Computed values

| Formula | System | Theory | Remark | Result |
|---|---|---|---|---|
| the gas-phase reaction Mo(NEtMe)6 + NH3 → Mo(NH2)(NEtMe)5 + HNEtMe | - | transition-state theory on ωB97M(2)//PBE0-D3(BJ) | not checked against measurements; the barrier from the reactants' complex may be much higher | log10 k<sub>eff</sub> (s⁻¹) per molecule at 100 Pa co-reactant pressure and 200 °C -28.8; log10 k<sub>eff</sub> (s⁻¹) per molecule at 100 Pa co-reactant pressure and 300 °C -23.6; log10 k<sub>eff</sub> (s⁻¹) per molecule at 100 Pa co-reactant pressure and 400 °C -19.9 |
| gas-phase reaction WF4 + SiH4 → WHF3 + SiH3F | - | transition-state theory on ωB97M-V//PBE0-D3(BJ) | not checked against measurements; spin-contaminated; the products need a change of spin; oxidative addition wasn't searched | log10 k<sub>eff</sub> (s⁻¹) per molecule at 100 Pa co-reactant pressure and 200 °C -3.1; log10 k<sub>eff</sub> (s⁻¹) per molecule at 100 Pa co-reactant pressure and 300 °C -2.1; log10 k<sub>eff</sub> (s⁻¹) per molecule at 100 Pa co-reactant pressure and 400 °C -1.3 |
| gas-phase reaction Ta(NtBu)(NEtMe)3 + HF → Ta(NtBu)F(NEtMe)2 + HNEtMe | - | transition-state theory on ωB97M-V//PBE0-D3(BJ) | not checked against measurements; the reactants first form a complex; the barrier from the reactants' complex may be much higher | log10 k<sub>eff</sub> (s⁻¹) per molecule at 100 Pa co-reactant pressure and 200 °C 5.5; log10 k<sub>eff</sub> (s⁻¹) per molecule at 100 Pa co-reactant pressure and 300 °C 4.9; log10 k<sub>eff</sub> (s⁻¹) per molecule at 100 Pa co-reactant pressure and 400 °C 4.5 |
| gas-phase reaction Rh(EtCp)(CO)2 + H2 → RhH(CO)2 + EtCpH | - | transition-state theory on ωB97M(2)//PBE0-D3(BJ) | not checked against measurements; the saddle lies below the separated products; oxidative addition wasn't searched | log10 k<sub>eff</sub> (s⁻¹) per molecule at 100 Pa co-reactant pressure and 200 °C -14.6; log10 k<sub>eff</sub> (s⁻¹) per molecule at 100 Pa co-reactant pressure and 300 °C -11.4; log10 k<sub>eff</sub> (s⁻¹) per molecule at 100 Pa co-reactant pressure and 400 °C -9.2 |
| gas-phase reaction MoO2Cl2 + H2O → MoO2Cl(OH) + HCl | - | transition-state theory on ωB97M(2)//PBE0-D3(BJ) | not checked against measurements; the barrier from the reactants' complex may be much higher | log10 k<sub>eff</sub> (s⁻¹) per molecule at 100 Pa co-reactant pressure and 200 °C -2.9; log10 k<sub>eff</sub> (s⁻¹) per molecule at 100 Pa co-reactant pressure and 300 °C -1.9; log10 k<sub>eff</sub> (s⁻¹) per molecule at 100 Pa co-reactant pressure and 400 °C -1.1 |
| gas-phase reaction TiCl4 + H2S → TiCl3(SH) + HCl | - | transition-state theory on PBE0-D3(BJ) | not checked against measurements; the barrier from the reactants' complex may be much higher | log10 k<sub>eff</sub> (s⁻¹) per molecule at 100 Pa co-reactant pressure and 200 °C -4.9; log10 k<sub>eff</sub> (s⁻¹) per molecule at 100 Pa co-reactant pressure and 300 °C -3.4; log10 k<sub>eff</sub> (s⁻¹) per molecule at 100 Pa co-reactant pressure and 400 °C -2.4 |
| gas-phase reaction As(NMe2)3 + HF → AsF(NMe2)2 + HNMe2 | - | transition-state theory on ωB97M-V//PBE0-D3(BJ) | not checked against measurements; the reactants first form a complex; the barrier from the reactants' complex may be much higher | log10 k<sub>eff</sub> (s⁻¹) per molecule at 100 Pa co-reactant pressure and 200 °C 2.4; log10 k<sub>eff</sub> (s⁻¹) per molecule at 100 Pa co-reactant pressure and 300 °C 2.4; log10 k<sub>eff</sub> (s⁻¹) per molecule at 100 Pa co-reactant pressure and 400 °C 2.5 |
| the gas-phase reaction Ba(Me-amd)2 + H2O → Ba(OH)(Me-amd) + HMe-amd | Me-amd: N,N'-dimethylacetamidinato | transition-state theory on r2SCAN-D4//PBE0-D3(BJ) | not checked against measurements; the saddle lies below the separated products; the reactants first form a complex; the barrier from the reactants' complex may be much higher; at the collision or kT/h limit | log10 k<sub>eff</sub> (s⁻¹) per molecule at 100 Pa co-reactant pressure and 200 °C 7.0 |
| gas-phase reaction SnI4 + H2O → SnI3(OH) + HI | - | transition-state theory on CCSD(T)//PBE0-D3(BJ) | not checked against measurements; the barrier from the reactants' complex may be much higher | log10 k<sub>eff</sub> (s⁻¹) per molecule at 100 Pa co-reactant pressure and 200 °C -6.9; log10 k<sub>eff</sub> (s⁻¹) per molecule at 100 Pa co-reactant pressure and 300 °C -5.0; log10 k<sub>eff</sub> (s⁻¹) per molecule at 100 Pa co-reactant pressure and 400 °C -3.7 |
| the gas-phase reaction AuMe3(PMe3) + NH3 → AuMe2(NH2)(PMe3) + CH4 | - | transition-state theory on ωB97M-V//PBE0-D3(BJ) | not checked against measurements; the barrier from the reactants' complex may be much higher | log10 k<sub>eff</sub> (s⁻¹) per molecule at 100 Pa co-reactant pressure and 200 °C -16.4; log10 k<sub>eff</sub> (s⁻¹) per molecule at 100 Pa co-reactant pressure and 300 °C -13.0; log10 k<sub>eff</sub> (s⁻¹) per molecule at 100 Pa co-reactant pressure and 400 °C -10.6 |
| gas-phase reaction Cu(hfac)2 + H2 → CuH(hfac) + Hhfac | hfac: hexafluoroacetylacetonato | transition-state theory on PBE0-D3(BJ) | not checked against measurements; the saddle lies below the separated products; oxidative addition wasn't searched | log10 k<sub>eff</sub> (s⁻¹) per molecule at 100 Pa co-reactant pressure and 200 °C -7.7; log10 k<sub>eff</sub> (s⁻¹) per molecule at 100 Pa co-reactant pressure and 300 °C -5.5; log10 k<sub>eff</sub> (s⁻¹) per molecule at 100 Pa co-reactant pressure and 400 °C -4.0 |
| the gas-phase reaction MoI4 + NH3 → MoI3(NH2) + HI | - | transition-state theory on PBE0-D3(BJ) | not checked against measurements; the saddle lies below the separated products; the barrier from the reactants' complex may be much higher | log10 k<sub>eff</sub> (s⁻¹) per molecule at 100 Pa co-reactant pressure and 200 °C -3.5; log10 k<sub>eff</sub> (s⁻¹) per molecule at 100 Pa co-reactant pressure and 300 °C -2.3; log10 k<sub>eff</sub> (s⁻¹) per molecule at 100 Pa co-reactant pressure and 400 °C -1.4 |
| gas-phase reaction MoF4 + NH3 → MoF3(NH2) + HF | - | transition-state theory on CCSD(T)//PBE0-D3(BJ) | not checked against measurements; the saddle lies below the separated products; the barrier from the reactants' complex may be much higher | log10 k<sub>eff</sub> (s⁻¹) per molecule at 100 Pa co-reactant pressure and 200 °C 1.6; log10 k<sub>eff</sub> (s⁻¹) per molecule at 100 Pa co-reactant pressure and 300 °C 1.9; log10 k<sub>eff</sub> (s⁻¹) per molecule at 100 Pa co-reactant pressure and 400 °C 2.1 |
| the gas-phase reaction Al(tBu)3 + HF → Al(tBu)2F + isobutane | - | transition-state theory on ωB97M(2)//PBE0-D3(BJ) | not checked against measurements; the reactants first form a complex; the barrier from the reactants' complex may be much higher | log10 k<sub>eff</sub> (s⁻¹) per molecule at 100 Pa co-reactant pressure and 200 °C 5.2; log10 k<sub>eff</sub> (s⁻¹) per molecule at 100 Pa co-reactant pressure and 300 °C 4.8; log10 k<sub>eff</sub> (s⁻¹) per molecule at 100 Pa co-reactant pressure and 400 °C 4.5 |
| gas-phase reaction Si(nPr)(OMe)3 + NH3 → Si(nPr)(NH2)(OMe)2 + MeOH | - | transition-state theory on ωB97M-V//PBE0-D3(BJ) | not checked against measurements; the barrier from the reactants' complex may be much higher | log10 k<sub>eff</sub> (s⁻¹) per molecule at 100 Pa co-reactant pressure and 200 °C -12.2; log10 k<sub>eff</sub> (s⁻¹) per molecule at 100 Pa co-reactant pressure and 300 °C -9.7; log10 k<sub>eff</sub> (s⁻¹) per molecule at 100 Pa co-reactant pressure and 400 °C -8.0 |
| the gas-phase reaction Hf(OMe)4 + H2O → Hf(OH)(OMe)3 + MeOH | - | transition-state theory on ωB97M(2)//PBE0-D3(BJ) | not checked against measurements; the saddle lies below the separated products; the reactants first form a complex; the barrier from the reactants' complex may be much higher | log10 k<sub>eff</sub> (s⁻¹) per molecule at 100 Pa co-reactant pressure and 200 °C 3.6; log10 k<sub>eff</sub> (s⁻¹) per molecule at 100 Pa co-reactant pressure and 300 °C 3.6; log10 k<sub>eff</sub> (s⁻¹) per molecule at 100 Pa co-reactant pressure and 400 °C 3.6 |